{"formula": "Sr3Ag11", "sg": "Immm", "xc": "r2SCAN meta-GGA", "absorption of a small sphere in water (400 to 700 nm) [μm²/μm³]": 36, "absorption of a small sphere in water (700 to 1350 nm) [μm²/μm³]": 3.8}
{"formula": "Cu8ZnGe2", "sg": "Immm, No. 71", "xc": "r2SCAN meta-GGA", "absorption of a small sphere in water (400 to 700 nm) [μm²/μm³]": 24, "absorption of a small sphere in water (700 to 1350 nm) [μm²/μm³]": 2.2}
{"formula": "Sr2Pd2Sb", "sg": "C2/c, No. 15", "xc": "r2SCAN+rVV10", "absorption of a small sphere in water (400 to 700 nm) [μm²/μm³]": 21, "absorption of a small sphere in water (700 to 1350 nm) [μm²/μm³]": 6.3}
{"formula": "CsBa2Mn2H11", "sg": "I4/mmm", "xc": "r2SCAN meta-GGA", "absorption of a small sphere in water (400 to 700 nm) [μm²/μm³]": 7.4, "absorption of a small sphere in water (700 to 1350 nm) [μm²/μm³]": 10}
{"formula": "Zr2TiRh5", "sg": "Pbam", "xc": "r2SCAN meta-GGA", "absorption of a small sphere in water (400 to 700 nm) [μm²/μm³]": 9.7, "absorption of a small sphere in water (700 to 1350 nm) [μm²/μm³]": 4.2}
{"formula": "Ag5Zn4Al", "sg": "P4/mmm, No. 123", "xc": "r2SCAN meta-GGA", "absorption of a small sphere in water (400 to 700 nm) [μm²/μm³]": 16, "absorption of a small sphere in water (700 to 1350 nm) [μm²/μm³]": 2.4}
{"formula": "MgGa3Al", "sg": "Cmce, No. 64", "xc": "r2SCAN meta-GGA", "absorption of a small sphere in water (400 to 700 nm) [μm²/μm³]": 4.8, "absorption of a small sphere in water (700 to 1350 nm) [μm²/μm³]": 1.5}
{"formula": "Zr2TiC2", "sg": "C2/m", "xc": "r2SCAN meta-GGA", "absorption of a small sphere in water (400 to 700 nm) [μm²/μm³]": 15, "absorption of a small sphere in water (700 to 1350 nm) [μm²/μm³]": 7.5}
{"formula": "Er3Rh3Ga8", "sg": "Immm, No. 71", "xc": "r2SCAN meta-GGA", "absorption of a small sphere in water (400 to 700 nm) [μm²/μm³]": 13, "absorption of a small sphere in water (700 to 1350 nm) [μm²/μm³]": 5.6}
{"formula": "Y3Rh2IrIn3", "sg": "P-62m, No. 189", "xc": "r2SCAN meta-GGA", "absorption of a small sphere in water (400 to 700 nm) [μm²/μm³]": 16, "absorption of a small sphere in water (700 to 1350 nm) [μm²/μm³]": 6.3}
{"formula": "Ca2Rh5B4", "sg": "Fmmm, No. 69", "xc": "r2SCAN meta-GGA", "absorption of a small sphere in water (400 to 700 nm) [μm²/μm³]": 18, "absorption of a small sphere in water (700 to 1350 nm) [μm²/μm³]": 4.9}
{"formula": "Zr2IrGa8", "sg": "P4/mmm, No. 123", "xc": "r2SCAN meta-GGA", "absorption of a small sphere in water (400 to 700 nm) [μm²/μm³]": 15, "absorption of a small sphere in water (700 to 1350 nm) [μm²/μm³]": 4.6}
{"formula": "CaLaPt8Ga2", "sg": "P6/mmm, No. 191", "xc": "r2SCAN meta-GGA", "absorption of a small sphere in water (400 to 700 nm) [μm²/μm³]": 15, "absorption of a small sphere in water (700 to 1350 nm) [μm²/μm³]": 3.3}
{"formula": "Pt6AuZn", "sg": "P4/mmm, No. 123", "xc": "r2SCAN meta-GGA", "absorption of a small sphere in water (400 to 700 nm) [μm²/μm³]": 15, "absorption of a small sphere in water (700 to 1350 nm) [μm²/μm³]": 2.8}
{"formula": "Ir2CrGa", "sg": "P4/mmm, No. 123", "xc": "r2SCAN meta-GGA", "absorption of a small sphere in water (400 to 700 nm) [μm²/μm³]": 8.9, "absorption of a small sphere in water (700 to 1350 nm) [μm²/μm³]": 4.0}
{"formula": "Sr2Pd3ZnGe4", "sg": "P-4m2, No. 115", "xc": "r2SCAN meta-GGA", "absorption of a small sphere in water (400 to 700 nm) [μm²/μm³]": 31, "absorption of a small sphere in water (700 to 1350 nm) [μm²/μm³]": 5.3}